Simulation summary

methylated amorphous SiO₂ with 2.8 × 10¹⁴ Si-CH₃/cm² and 1.4 × 10¹⁴ OH/cm² (SiOCH model), Co(CO)3(NO) adsorbed, 1.45 nm² cell by optB88-vdW//r2SCAN+rVV10 (remark: not checked against measurements; one patch of a glass that a learned potential made; the slab may have a lower form) => non-dissociative adsorption energy (negative if bound) -0.63 eV
amorphous Si₃N₄ film surface with NH₂ and NH site densities of 4.3 and 4.3 nm⁻², respectively, bis(ethylcyclopentadienyl)ruthenium adsorbed on a full inhibitor layer of methanesulfonic acid (bound by MeSO3H + NH2* → CH3SO3* + NH3; 3.4 per nm²), less one molecule per cell,, 1.16 nm² cell by rev-vdW-DF2//r2SCAN+rVV10 (remark: not checked against measurements; one patch of a glass that a learned potential made; the slab has a lower form) => non-dissociative adsorption energy (negative if bound) -0.78 eV
W(110) (clean surface), Mo(C6H6)2 adsorbed on a full inhibitor layer of acetic acid (bound by AcOH → C2H3O2* + ½ H2; 7.4 per nm²), 1.48 nm² cell by optB88-vdW//r2SCAN+rVV10 (remark: not checked against measurements; a structure isn't fully relaxed) => non-dissociative adsorption energy (negative if bound) -0.53 eV
bare Ru(0001), MoCl5 adsorbed on a full inhibitor layer of butanal (bound by butanal → C4H7O* + ½ H2; 3.8 per nm²), 1.57 nm² cell by optB88-vdW//r2SCAN+rVV10 (remark: not checked against measurements; it binds more strongly between the inhibitors; the adsorbed precursor is ionized, so this holds only at about one per cell) => non-dissociative adsorption energy (negative if bound) -1.36 eV
Mo(110) (clean surface), MoO2Br2 adsorbed on a full inhibitor layer of acetic acid (bound by AcOH → C2H3O* + O* + ½ H2; 3.9 per nm²), less one molecule per cell,, 1.54 nm² cell by r2SCAN+rVV10 (remark: not checked against measurements) => non-dissociative adsorption energy (negative if bound) -3.12 eV
amorphous Al2O3 with 7.2 OH per nm², carrying the product of O-H* + Mo(NtBu)2(NMe2)2 → O-Mo(NtBu)2(NMe2)* + HNMe2, H2 adsorbed, 2.22 nm² cell by HSE06-D3(BJ)//r2SCAN+rVV10 (remark: not checked against measurements; one patch of a glass that a learned potential made; the precursor's own reaction is doubtful; the slab has a lower form) => non-dissociative adsorption energy (negative if bound) -0.10 eV
bare TiN(100), pentakis(dimethylamido)tantalum adsorbed, 1.16 nm² cell by optB88-vdW//r2SCAN+rVV10 (remark: not checked against measurements; crowded by its periodic images) => non-dissociative adsorption energy (negative if bound) -1.79 eV
amorphous HfO₂ with 6.7 OH per 100 Å² of surface, GeH4 adsorbed, 1.19 nm² cell by optB88-vdW//r2SCAN+rVV10 (remark: not checked against measurements; one patch of a glass that a learned potential made) => non-dissociative adsorption energy (negative if bound) -0.44 eV
Cu(111) (clean surface), MoO2Cl2 adsorbed on a full inhibitor layer of butanethiol (bound by BuSH → C4H9S* + ½ H2; 6.1 per nm²), less one molecule per cell,, 1.48 nm² cell by rev-vdW-DF2//r2SCAN+rVV10 (remark: not checked against measurements; the inhibitors move aside, over an unknown barrier) => non-dissociative adsorption energy (negative if bound) -0.79 eV